{"compound": "V_O + 2 H near the a-Al2O3/a-InGaZn4O7 interface", "system": "5.2 Å into the amorphous Al2O3 from interface 1", "method": "HISS", "remark": "one site in one model; not checked against measurements", "energy released on binding 2 free H atoms at constant charge 0 [eV]": 5.74}
{"compound": "V_O + 2 H near the a-Al2O3/a-InGaZnO4 interface", "system": "5.1 Å into the amorphous Al2O3 from interface 1", "method": "hybrid DFT (HSE06)", "remark": "one site in one model; a nearby site is lower; a lower state of another sort isn't counted; a lower structure may be missing; the passivant doesn't stay bonded at the defect; not checked against measurements", "Eb relative to 2 free H atoms (positive if bound), EF at the VBM of a-InGaZnO4 [eV]": 9.96, "binding energy of 2 H relative to free atoms (positive = bound), with the Fermi level at midgap of amorphous InGaZnO4 [eV]": 7.33}
{"compound": "O vacancy with 2 H added, near the interface between amorphous SiO2 and the amorphous InGaZnO4 beneath it (model 2)", "system": "0.5 Å into the amorphous InGaZnO4 from interface 2", "method": "hybrid DFT (HSE06)", "remark": "one site in one model; the defect moves or rebonds away from this site; a lower structure may be missing; a nearby site is lower; a lower state of another sort isn't counted; not checked against measurements", "energy released on binding 2 free H atoms at constant charge +2 [eV]": 4.64, "E_bind(2 H) referenced to free atoms, positive for binding, at EF = EC of a-InGaZnO4 [eV]": 4.64}
{"compound": "V_O + 2 H near the a-HfO2/a-InGa3Zn2O8 interface", "system": "0.2 Å into the amorphous HfO2 from interface 1", "method": "DFT (r2SCAN)", "remark": "one site in one model; includes a wider rearrangement of the stack; a lower structure may be missing; not checked against measurements", "energy released on binding 2 free H atoms at constant charge +2 [eV]": 4.37}
{"compound": "an O vacancy with added 2 H near the interface of amorphous HfO2 on amorphous InGaZn4O7", "system": "0.9 Å into the amorphous InGaZn4O7 from interface 2", "method": "HISS", "remark": "one site in one model; a nearby site is lower; a lower state of another sort isn't counted; a lower structure may be missing; includes a wider rearrangement of the stack; not checked against measurements", "energy released on binding 2 free H atoms at constant charge +2 [eV]": 8.17}
{"compound": "an O vacancy with added 2 H near the interface of amorphous Al2O3 on amorphous InGa3Zn2O8", "system": "0.8 Å into the amorphous InGa3Zn2O8 from interface 2", "method": "HISS", "remark": "one site in one model; a lower structure may be missing; the passivant doesn't stay bonded at the defect; not checked against measurements", "Eb relative to 2 free H atoms (positive if bound), EF at the VBM of a-InGa3Zn2O8 [eV]": 12.14, "binding energy of 2 H relative to free atoms (positive = bound), with the Fermi level at midgap of amorphous InGa3Zn2O8 [eV]": 8.33}
{"compound": "V_O + 2 H near the a-Al2O3/a-In3GaZn2O8 interface", "system": "2.6 Å into the amorphous In3GaZn2O8 from interface 1", "method": "DFT (r2SCAN)", "remark": "one site in one model; the defect moves or rebonds away from this site; a lower structure may be missing; the passivant doesn't stay bonded at the defect; an unsure charge correction; not checked against measurements", "Eb relative to 2 free H atoms (positive if bound), EF at the VBM of a-In3GaZn2O8 [eV]": 7.79, "binding energy of 2 H relative to free atoms (positive = bound), with the Fermi level at midgap of amorphous In3GaZn2O8 [eV]": 6.61}